First-principles data

| Crystal | Case | Theory | Remark | Result |
|---|---|---|---|---|
| bare anatase TiO₂(101) slab | ordered monolayer of the sulfonic acid C12H26O3S (R-SO3H → RSO3* + H*, R = dodecyl, H* on a surface anion), coverage 5.17 molecules nm⁻², 2 per surface cell | optB88-vdW on rev-vdW-DF2 geometries | this kind of calculation missed its lab check; such changes were mostly too negative | work function shift ΔΦ on coating (vacuum-level step, excluding band bending) -0.88 eV |
| adsorbate-free Mo(110) surface | ordered monolayer of the phosphonic acid C11H23O3P (R-PO(OH)2 → RPO3H* + ½ H2, R = undec-10-enyl), coverage 4.77 molecules nm⁻², 1 per surface cell | BEEF-vdW on rev-vdW-DF2 geometries | this kind of calculation missed its lab check; such changes were mostly too negative | coating-induced work function change -2.20 eV |
| adsorbate-free Cu(111) surface | ordered monolayer of the thiol C12H26S (R-SH → RS* + ½ H2, R = dodecyl), coverage 3.64 molecules nm⁻², 1 per surface cell | BEEF-vdW on rev-vdW-DF2 geometries | this kind of calculation missed its lab check; without the metal adatoms that real thiolates bind; such changes were mostly too negative | coating-induced work function change -0.87 eV |
| adsorbate-free Au(111) surface | ordered monolayer of the alkyne C10H18 (R-C≡CH → RCC* + ½ H2, R = octyl), coverage 3.92 molecules nm⁻², 2 per surface cell | r2SCAN+rVV10 on rev-vdW-DF2 geometries | this kind of calculation missed its lab check; such changes were mostly too negative; without the herringbone reconstruction | coating-induced work function change -1.88 eV |
| clean Cu₂O(111) | ordered monolayer of the carboxylic acid C13H26O2 (R-COOH → RCOO* + H*, R = dodecyl, H* on a surface anion), coverage 3.23 molecules nm⁻², 1 per surface cell | r2SCAN+rVV10 on rev-vdW-DF2 geometries | this kind of calculation missed its lab check; such changes were mostly too negative; a non-stoichiometric surface may be more stable; protons moved, so the layer isn't quite the equation's product; includes a rearrangement of the surface | work function shift ΔΦ on coating (vacuum-level step, excluding band bending) -1.19 eV |
| hydroxylated (0001) surface of α-Al₂O₃ with a bridging OH coverage of 15.3 per nm² | ordered monolayer of the aminosilane C6H17NSi (O-H* + R-SiMe2(NMe2) → O-SiMe2R* + HNMe2, R = ethyl), coverage 2.04 molecules nm⁻², 2 per surface cell | BEEF-vdW on rev-vdW-DF2 geometries | this kind of calculation missed its lab check; such changes were mostly too negative | work function shift ΔΦ on coating (vacuum-level step, excluding band bending) 0.28 eV |
| unmodified HfO₂(001) in the monoclinic phase | ordered monolayer of the alcohol C8H18O (R-OH → RO* + H*, R = octyl, H* on a surface anion), coverage 3.79 molecules nm⁻², 1 per surface cell | r2SCAN+rVV10 on rev-vdW-DF2 geometries | this kind of calculation missed its lab check; such changes were mostly too negative | work function shift ΔΦ on coating (vacuum-level step, excluding band bending) -1.39 eV |
| adsorbate-free Ru(0001) surface | ordered monolayer of the phosphonic acid C8H19O3P (R-PO(OH)2 → RPO3H* + ½ H2, R = octyl), coverage 4.54 molecules nm⁻², 2 per surface cell | rev-vdW-DF2 | this kind of calculation missed its lab check; such changes were mostly too negative | coating-induced work function change -2.72 eV |
| unmodified ZrO₂(1̄11) in the monoclinic phase | ordered monolayer of the phosphonic acid C8H19O3P (R-PO(OH)2 → RPO3H* + H*, R = octyl, H* on a surface anion), coverage 4.51 molecules nm⁻², 2 per surface cell | r2SCAN+rVV10 on rev-vdW-DF2 geometries | this kind of calculation missed its lab check; such changes were mostly too negative; a proton has passed between the heads, so the equation gives their average form | work function shift ΔΦ on coating (vacuum-level step, excluding band bending) -1.12 eV |
| adsorbate-free W(110) surface | ordered monolayer of the thiol C12H10S (R-SH → RS* + ½ H2, R = biphenyl-4-yl), coverage 4.72 molecules nm⁻², 2 per surface cell | r2SCAN+rVV10 on rev-vdW-DF2 geometries | this kind of calculation missed its lab check; such changes were mostly too negative | coating-induced work function change -2.06 eV |
| bare monoclinic WO3(001) | ordered monolayer of the alcohol C4H10O (R-OH → RO* + H*, R = butyl, H* on a surface anion), 3.69 molecules per nm², 2 per cell | BEEF-vdW on rev-vdW-DF2 geometries | this kind of calculation missed its lab check; such changes were mostly too negative; protons moved, so the layer isn't quite the equation's product | work function shift ΔΦ on coating (vacuum-level step, excluding band bending) -2.02 eV |
| adsorbate-free Co(0001) surface | ordered monolayer of the amine C12H27N (R-NH2 → RNH2*, R = dodecyl), coverage 3.81 molecules nm⁻², 1 per surface cell | optB88-vdW on rev-vdW-DF2 geometries | this kind of calculation missed its lab check; such changes were mostly too negative; noisy by about 0.05 eV | coating-induced work function change -2.58 eV |
| clean TiN(100) | ordered monolayer of the phosphonic acid C12H27O3P (R-PO(OH)2 → RPO3* + H2, R = dodecyl), coverage 4.48 molecules nm⁻², 2 per surface cell | rev-vdW-DF2 | this kind of calculation missed its lab check; such changes were mostly too negative | coating-induced work function change 1.79 eV |